Calculated properties

rhombohedral InNi2O6Sb (space group R3) | r2SCAN | D_calc: 6.77 g/cm3 | E_compound − E_competing phases: 5 meV per atom | cohesive energy: 4.63 eV atom⁻¹
trigonal CaSb2Zn2 (space group P-3m1) | r2SCAN+rVV10 | D_calc: 5.49 g/cm3 | E_compound − E_competing phases: -39 meV per atom | cohesive energy: 2.79 eV atom⁻¹
hexagonal CoGaU (space group P-62m) | r2SCAN | D_calc: 12.20 g/cm3 | E_compound − E_competing phases: -62 meV per atom | cohesive energy: 4.67 eV atom⁻¹ | density of states at the Fermi level: 0.68 per eV per atom; vs experimental value: density = 11.96 g/cm³ (300 K)
Cu2CdSnS4 (space group I-4) | r2SCAN | D_calc: 4.77 g/cm3 | E_compound − E_competing phases: 10 meV per atom | cohesive energy: 3.50 eV atom⁻¹; vs experimental value: Cu2CdSnS4 (tetragonal, I-42m): density = 4.77 g/cm³ (calculated from X-ray cell)
orthorhombic Mg2Sc (space group Cmcm) | r2SCAN | D_calc: 2.23 g/cm3 | E_compound − E_competing phases: 15 meV per atom | cohesive energy: 2.50 eV atom⁻¹ | density of states at the Fermi level: 0.82 per eV per atom
ScSbS3 (space group P21/m) | r2SCAN+D4 | D_calc: 3.74 g/cm3 | E_compound − E_competing phases: 48 meV per atom
tetragonal BCo5Si2 (space group I4/mcm) | r2SCAN | D_calc: 7.56 g/cm3 | E_compound − E_competing phases: 27 meV per atom | cohesive energy: 5.19 eV atom⁻¹ | density of states at the Fermi level: 0.46 per eV per atom
Mg2Au (space group Pnma) | r2SCAN | D_calc: 7.20 g/cm3 | E_compound − E_competing phases: -10 meV per atom | cohesive energy: 2.79 eV atom⁻¹ | density of states at the Fermi level: 0.34 per eV per atom
monoclinic O4WZr (space group P2/c) | r2SCAN+rVV10 | D_calc: 7.86 g/cm3 | E_compound − E_competing phases: 223 meV per atom | cohesive energy: 7.05 eV atom⁻¹
cubic Al4Fe3Mn (space group Im-3m) | PBEsol | D_calc: 5.84 g/cm3 | E_compound − E_competing phases: 39 meV per atom | density of states at the Fermi level: 0.79 per eV per atom
monoclinic GaSe2 (space group C2/m) | r2SCAN+rVV10 | D_calc: 5.55 g/cm3 | E_compound − E_competing phases: 159 meV per atom | cohesive energy: 3.23 eV atom⁻¹
orthorhombic C2HfTa (space group Pmmn), no spin | r2SCAN | D_calc: 13.57 g/cm3 | cohesive energy: 8.10 eV atom⁻¹ | density of states at the Fermi level: 0.486 per eV per atom; vs experimental value: Ta0.5Hf0.5C (alloy, rock salt, Fm-3m): density = 13.6 g/cm³ (X-ray diffraction)
Sn2O(CN2) (space group Pccn) | r2SCAN+rVV10 | D_calc: 4.93 g/cm3 | E_compound − E_competing phases: 60 meV per atom | cohesive energy: 4.93 eV atom⁻¹
monoclinic Cu2Se3Ti (space group C2/m) | r2SCAN | D_calc: 5.83 g/cm3 | E_compound − E_competing phases: -2 meV per atom | cohesive energy: 4.11 eV atom⁻¹
tetragonal Cu2MgO4 (space group I4_1/a) | r2SCAN | D_calc: 5.33 g/cm3 | E_compound − E_competing phases: 12 meV per atom | cohesive energy: 4.27 eV atom⁻¹
monoclinic In8O28Si7Ti (space group Cm), no spin | B3LYP | D_calc: 4.88 g/cm3
hexagonal Pb3Y5 (space group P6_3/mcm) | revTPSS | D_calc: 7.66 g/cm3 | density of states at the Fermi level: 0.58 per eV per atom
cubic InPtSn (space group F-43m) | r2SCAN | D_calc: 10.70 g/cm3 | E_compound − E_competing phases: -8 meV per atom | cohesive energy: 4.32 eV atom⁻¹ | density of states at the Fermi level: 0.30 per eV per atom
rock-salt tin telluride | r2SCAN+rVV10 | D_calc: 6.41 g/cm3 | E_compound − E_competing phases: -42 meV per atom | cohesive energy: 3.24 eV atom⁻¹; vs experimental value: density = 6.44 g/cm³, cohesive energy = 568 kJ/mol (heats of formation)
monoclinic AsBi3Te3 (space group P2_1/m) | r2SCAN+rVV10 | D_calc: 7.70 g/cm3 | E_compound − E_competing phases: 73 meV per atom | cohesive energy: 2.73 eV atom⁻¹
RuBe4Zn (space group F-43m) | r2SCAN | D_calc: 5.90 g/cm3 | E_compound − E_competing phases: 83 meV per atom | cohesive energy: 4.03 eV atom⁻¹ | density of states at the Fermi level: 0.57 per eV per atom
CuPt-ordered Ga0.5Al0.5As | r2SCAN | D_calc: 4.49 g/cm3 | E_compound − E_competing phases: 3 meV per atom
cubic Mo24ScW7 (space group Fm-3m) | r2SCAN | D_calc: 11.94 g/cm3 | E_compound − E_competing phases: 0 meV per atom | cohesive energy: 6.10 eV atom⁻¹ | density of states at the Fermi level: 0.39 per eV per atom
hexagonal CeCo3Ga2 (space group P-62m) | r2SCAN | D_calc: 8.26 g/cm3 | E_compound − E_competing phases: 66 meV per atom | cohesive energy: 4.27 eV atom⁻¹ | density of states at the Fermi level: 0.97 per eV per atom
KTlS (space group P21/m) | r2SCAN+rVV10 | D_calc: 4.97 g/cm3 | E_compound − E_competing phases: -28 meV per atom | cohesive energy: 3.00 eV atom⁻¹
tetragonal Cu24Mo3OsSe32Ti4 (space group I-42m) | r2SCAN | D_calc: 5.57 g/cm3 | E_compound − E_competing phases: 13 meV per atom | cohesive energy: 3.91 eV atom⁻¹ | density of states at the Fermi level: 0.12 per eV per atom
Li2AgSn2 (space group I41/amd) | r2SCAN | D_calc: 5.67 g/cm3 | E_compound − E_competing phases: -27 meV per atom | cohesive energy: 2.83 eV atom⁻¹ | density of states at the Fermi level: 0.22 per eV per atom
monoclinic Al11HgMg17 (space group Cm) | r2SCAN | D_calc: 2.63 g/cm3 | E_compound − E_competing phases: 9 meV per atom | cohesive energy: 2.41 eV atom⁻¹ | density of states at the Fermi level: 0.30 per eV per atom
orthorhombic BaCdS2 (space group Pnma) | r2SCAN+rVV10 | D_calc: 4.95 g/cm3 | E_compound − E_competing phases: 12 meV per atom | cohesive energy: 4.06 eV atom⁻¹
tetragonal nickel chromite (space group I4_1md) | r2SCAN | D_calc: 5.28 g/cm3 | E_compound − E_competing phases: 30 meV per atom | cohesive energy: 5.32 eV atom⁻¹; vs experimental value: NiCr2O4 (spinel, Fd-3m): density = 5.27 g/cm³
orthorhombic GeNTa3 (space group Cmcm) | r2SCAN+rVV10 | D_calc: 14.77 g/cm3 | E_compound − E_competing phases: 86 meV per atom | cohesive energy: 7.53 eV atom⁻¹ | density of states at the Fermi level: 0.35 per eV per atom
Nb2Co3Ge (space group P63/mmc) | PBEsol | D_calc: 9.44 g/cm3 | E_compound − E_competing phases: 18 meV per atom | density of states at the Fermi level: 1.11 per eV per atom